| Compound | Space group | Method | Remark | Calculated band-gap energy [eV] |
|---|---|---|---|---|
| Ho₂CF₂ | P3̄m1 | r²SCAN | 4f levels left out | 1.42 |